DFT results

r²SCAN+U run on elpasolite Cs₂KCrF₆ (remark: the magnetic order is undecided) finished: largest atomic moment = 2.42 μB, magnetisation = 0.19 T, lead of parallel spins over the best other order = 0.0 meV per magnetic atom